Task: estimate the PBEsol result for Ru35Mo65 (amorphous) (quenched from the melt) (remark: not fully relaxed; a learned potential made the glass).
Answer: typical nearest Ru–Ru distance 2.59 Å, typical interatomic distance from ruthenium to the closest molybdenum 2.52 Å and typical nearest Mo–Mo distance 2.56 Å